{"compound": "InNi2Lu2", "system": "(100) surface slab, ≈7 Å thick, Lu → Y substitution at the outermost Lu sites", "method": "DFT-HSE06", "WF [eV]": 3.0}
{"compound": "SnAgSc", "space_group": "P63mc", "system": "point defect In_Sn, site fraction 1/12", "method": "DFT-r2SCAN", "remark": "doubtful", "ΔE_sub [eV]": 0.4}
{"compound": "Cd3Zn2SeTe4", "space_group": "R3m", "system": "(11-20) surface, 8.8 Å film", "method": "SCAN+rVV10", "calculated bandgap energy [eV]": 1.7}
{"compound": "Ga2CuPd3 (110) surface", "space_group": "P4/mmm", "system": "4.4 Å thick film", "method": "DFT-PBEsol", "surface formation energy [J/m²]": 1.2}
{"compound": "ordered Ga0.2Al0.8As", "space_group": "I-4m2", "method": "r²SCAN+D4", "ΔE_f [eV atom⁻¹]": -0.6}
{"compound": "LiF2H", "space_group": "R-3m", "method": "vdW-DF2", "cell volume per atom [A^3/atom]": 9}
{"compound": "HgZnS2", "space_group": "Pna21", "system": "(010) surface, 4.0 Å film", "method": "DFT-HSE06", "calculated bandgap energy [eV]": 3.1}
{"compound": "V2PdTe6", "space_group": "C2/m", "system": "two-dimensional crystal, number of layers: 1", "method": "r²SCAN+rVV10", "electronic density of states near the Fermi level (within about 0.2 eV) [states/eV per atom]": 0.489, "spin polarization near E_F [%]": 59.24, "largest on-site spin moment [Bohr magnetons]": 1.693}
{"compound": "Ti5TaRu6", "space_group": "Immm", "system": "neutral Ru-on-Ti antisite (site 1 of 3), 24-atom cell", "method": "DFT-r2SCAN", "mean radial shift ⟨Δr⟩ of the defect's first neighbours (negative if inward) [Å]": 0.081, "max. displacement of host atoms [Å]": 0.154}
{"compound": "Co8Si", "space_group": "I4/mmm", "method": "DFT-r2SCAN", "electronic density of states near the Fermi level (within about 0.4 eV) [states/eV per atom]": 0.752, "spin polarization near E_F [%]": -61.87, "largest on-site spin moment [Bohr magnetons]": 1.851}
{"compound": "Sn6CuNi", "space_group": "R-3", "method": "DFT-PBEsol", "cell volume per atom [A^3/atom]": 22}
{"compound": "half-Heusler HfRhAs", "space_group": "F-43m", "system": "neutral Hf vacancy, 24-atom cell, from the pure elements", "method": "DFT-HSE06", "remark": "doubtful: it includes the strain energy of another functional's geometry", "defect formation enthalpy ΔH_f [eV]": 5.5}